Simulation summary

The reaction B2H6 → B2H5* + H* (opening one of the surface's Si-Si bonds) on Si(100)-2×1:H, with a single H on every dimer atom (1.18 nm² surface unit cell) was studied in r2SCAN+rVV10 (remark: this method missed its lab check on barriers; a lower path may exist), where its barrier height measured from the adsorbed state equals 2.99 eV and its ETS − E(separated reactants) equals 2.80 eV.
Within RPBE//r2SCAN+rVV10, the reaction O-H* + Si(nPr)Cl3 → O-Si(nPr)Cl2* + HCl (first ligand exchange) on α-Al2O3(0001), hydroxylated, 15.3 bridging OH groups/nm² (surface cell area 1.37 nm²) (remark: r2SCAN+rVV10 missed its lab check on barriers) is found to have a ΔE‡ (from the adsorbed state) of 1.48 eV, a saddle-point energy relative to the separated reactants of 1.81 eV, a reverse barrier relative to an intermediate state of 0.86 eV and an overall activation energy, largest rise from any state to a later one, with desorption included of 1.95 eV.
The reaction SiH4(g) + H* → SiH3* + H2(g) (exchange with a surface group; the molecule's Si atom gives one of its own H atoms to the leaving group, and takes the surface's) at a surface C atom on hydrogen-terminated 4H-SiC(000-1) surface (0.98 nm² surface cell) was studied in HSE06-D3(BJ)//r2SCAN+rVV10 with a CCSD(T) cluster correction (remark: not checked against measurements; a higher saddle may lie on the way; an unconfirmed saddle), where its intrinsic activation energy (adsorbed state to transition state) equals 3.00 eV, its relative energy of the TS (separated reactants = 0) equals 2.79 eV, its reverse barrier from the adsorbed products equals 3.15 eV and its overall activation energy (maximum energy increase from any state to any later state, including desorption) equals 3.00 eV.
The etch step (*O)2SiF2 + H(g) → (*O)SiHF2 + *O• (H• breaking the Si-O back bond, from the Si side) on amorphous SiO2 with 4.1 × 10¹⁴ F atoms/cm² (site with one Si having initial d(Si–F) = 1.56, 1.58 Å and d(Si–O) = 1.60, 1.61 Å, breaking the 1.60 Å bond, cell area 1.45 nm²) was studied in r2SCAN+rVV10 (remark: this method missed its lab check on barriers; a lower path may exist; one patch of a glass that a learned potential made; one site of one small amorphous model; semilocal DFT tends to lower or remove radicals' barriers; the surface is metastable, as it has a lower form), where its barrier height ΔE‡ above the adsorbed pre-reaction complex equals 2.33 eV, its relative TS energy (separated reactants = 0) equals 2.28 eV, its back-reaction barrier equals 0.44 eV and its overall forward barrier (maximum energy rise between any two states in reaction order) equals 2.33 eV.
Within ωB97M-V//r2SCAN+rVV10, the reaction MeSH → SMe* + H* (by S-H scission, opening one of the surface's Si-N bonds; MeSH = methanethiol) on a-Si3N4 with 4.3 NH2/nm² and 4.3 NH/nm² (1.16 nm² surface unit cell) (remark: r2SCAN+rVV10 missed its lab check on barriers; its edge-sharing tetrahedra may be unusually reactive; one patch of a glass that a learned potential made; the slab has a lower form) is found to have a barrier height measured from the adsorbed state of 0.83 eV and an ETS − E(separated reactants) of 0.26 eV.